First-principles data

compound, space group, theory, electronic permittivity by r2SCAN, measured
ordered Cd0.2Zn0.8Se, I-4m2, r2SCAN, 6.45, -
zinc-blende CdS, -, r2SCAN, 5.50, electronic permittivity = 5.27 (zincblende)
K7NaPb4Cl16, Cm, r2SCAN, 2.92, -
BaZrN2, P4/nmm, r2SCAN, 6.76, -